Q: What does DFT-r2SCAN give for rhombohedral BeZr<sub>3</sub>N<sub>4</sub> in R3m?
A: The density is 6.17 g/cm³, the energy above the convex hull of competing phases is 119 meV/atom, the crystal binding energy relative to isolated atoms is 6.64 eV/atom and the electronic DOS g(E<sub>F</sub>) is 0.20 per eV per atom.

Task: estimate the DFT-r2SCAN result for TiPN3 in C2/c (no spin).
Answer: density 3.83 g/cm³ and crystal binding energy relative to isolated atoms 5.58 eV/atom

Q: What does r2SCAN+rVV10 give for cubic Mg<sub>3</sub>NF<sub>3</sub> in Pm-3m?
A: The density is 3.24 g/cm³ and the crystal binding energy relative to isolated atoms is 4.70 eV/atom.
Measurements on it find a density of 3.18 g/cm³ (cubic, X-ray density, powder X-ray diffraction).

Q: What does r2SCAN+rVV10 give for monoclinic RbW<sub>2</sub>SbO<sub>8</sub> in Cc?
A: The density is 6.98 g/cm³, the energy above the convex hull of competing phases is 25 meV/atom and the crystal binding energy relative to isolated atoms is 5.79 eV/atom.

Q: What does DFT-r2SCAN give for orthorhombic CuHgSeCl in Pbam?
A: The density is 6.53 g/cm³, the energy above the convex hull of competing phases is 2 meV/atom and the crystal binding energy relative to isolated atoms is 2.52 eV/atom.
Measurements on CuHgSeCl (orthorhombic) find a density of 6.71 g/cm³.

Task: estimate the optB86b-vdW result for orthorhombic NaW<sub>2</sub>O<sub>2</sub>Br<sub>6</sub> in Immm.
Answer: density 5.83 g/cm³, energy above the convex hull of competing phases -40 meV/atom and electronic DOS g(E<sub>F</sub>) 0.17 per eV per atom

Q: What does r2SCAN+U give for rhombohedral CoInO<sub>3</sub> in R3c (ISPIN = 1)?
A: The density is 7.24 g/cm³.

Task: estimate the DFT-PBEsol result for tetragonal Th<sub>2</sub>Sb<sub>2</sub>AsS in P4mm.
Answer: density 9.04 g/cm³ and electronic DOS g(E<sub>F</sub>) 0.25 per eV per atom

Q: What does r2SCAN+D4 give for AgOCN in P21/m?
A: The density is 4.37 g/cm³ and the energy above the convex hull of competing phases is 231 meV/atom.
In the lab, AgOCN (P21/m) shows a density of 4.09 g/cm³ (cyanate).

Q: What does r2SCAN+rVV10 give for orthorhombic PbHfSe<sub>3</sub> in Pnma?
A: The density is 7.74 g/cm³, the energy above the convex hull of competing phases is 12 meV/atom and the crystal binding energy relative to isolated atoms is 4.76 eV/atom.

Q: What does DFT-r2SCAN give for hexagonal Nb<sub>3</sub>Re<sub>3</sub>Si<sub>2</sub>B in P-62m?
A: The density is 11.93 g/cm³, the energy above the convex hull of competing phases is -43 meV/atom, the crystal binding energy relative to isolated atoms is 7.01 eV/atom and the electronic DOS g(E<sub>F</sub>) is 0.41 per eV per atom.

Q: What does DFT-r2SCAN give for cubic NaLuRuH<sub>6</sub> in F-43m?
A: The density is 6.21 g/cm³, the energy above the convex hull of competing phases is -101 meV/atom and the crystal binding energy relative to isolated atoms is 3.42 eV/atom.

Task: estimate the r2SCAN+rVV10 result for orthorhombic GaO (gallium(II) oxide) in Imm2.
Answer: density 4.73 g/cm³, energy above the convex hull of competing phases 38 meV/atom and crystal binding energy relative to isolated atoms 4.69 eV/atom

Q: What does r2SCAN+rVV10 give for K2WO4 in C2/m?
A: The density is 4.36 g/cm³, the energy above the convex hull of competing phases is -88 meV/atom and the crystal binding energy relative to isolated atoms is 5.48 eV/atom.
Experimentally, it has a density of 4.208 g/cm³ (monoclinic).

Q: What does r2SCAN+rVV10 give for CaCrO4 in I41/amd?
A: The density is 3.22 g/cm³, the energy above the convex hull of competing phases is -167 meV/atom and the crystal binding energy relative to isolated atoms is 5.46 eV/atom.
In the lab, it shows a density of 3.12 g/cm³.

Task: estimate the r2SCAN+rVV10 result for BaZr2SnO6 in R3m.
Answer: density 6.02 g/cm³, energy above the convex hull of competing phases 105 meV/atom and crystal binding energy relative to isolated atoms 6.65 eV/atom

Task: estimate the DFT-r2SCAN result for tetragonal DyMoO<sub>4</sub> in I4<sub>1</sub>/a.
Answer: density 7.21 g/cm³ and energy above the convex hull of competing phases 30 meV/atom

Task: estimate the DFT-r2SCAN result for trigonal ScRh<sub>2</sub>B<sub>2</sub> in P3<sub>1</sub>.
Answer: density 7.70 g/cm³, energy above the convex hull of competing phases 65 meV/atom, crystal binding energy relative to isolated atoms 6.17 eV/atom and electronic DOS g(E<sub>F</sub>) 0.51 per eV per atom

Q: What does DFT-r2SCAN give for L12 Mn<sub>3</sub>Rh?
A: The density is 7.91 g/cm³, the crystal binding energy relative to isolated atoms is 4.11 eV/atom and the electronic DOS g(E<sub>F</sub>) is 0.36 per eV per atom.

Q: What does r2SCAN+rVV10 give for rhombohedral BaI<sub>2</sub> (barium diiodide) in R3m?
A: The density is 4.35 g/cm³, the energy above the convex hull of competing phases is 190 meV/atom and the crystal binding energy relative to isolated atoms is 3.62 eV/atom.
Experimentally, BaI2 (C23, Pnma) has a density of 5.15 g/cm³. Experimentally, BaI2 (Pnma) has a cohesive energy of 244.8 kcal/mol (298 K).

Q: What does r2SCAN+rVV10 give for hexagonal RbMgBr<sub>3</sub> in P6<sub>3</sub>/mmc?
A: The density is 3.82 g/cm³, the energy above the convex hull of competing phases is -16 meV/atom and the crystal binding energy relative to isolated atoms is 3.27 eV/atom.

Task: estimate the r2SCAN+rVV10 result for rhombohedral TlCrS<sub>2</sub> in R-3m.
Answer: density 6.53 g/cm³, energy above the convex hull of competing phases 9 meV/atom and crystal binding energy relative to isolated atoms 3.91 eV/atom

Task: estimate the DFT-r2SCAN result for LiScAs2O7 in C2.
Answer: density 3.80 g/cm³, energy above the convex hull of competing phases 0 meV/atom and crystal binding energy relative to isolated atoms 4.97 eV/atom

Q: What does DFT (LDA) give for cubic LiScIrAs in F-43m?
A: The density is 9.30 g/cm³ and the electronic DOS g(E<sub>F</sub>) is 0.02 per eV per atom.